V_O + F near the interface of a-SiO<sub>2</sub> on a-InGaZnO<sub>4</sub> (model 2), 3.2 Å from interface 1 on the amorphous InGaZnO<sub>4</sub> side by HSE06 (remark: one site in one model; shallow levels aren't counted; includes a wider rearrangement of the stack) => stable charge state q for any E<sub>F</sub> in the a-InGaZnO<sub>4</sub> gap 1 e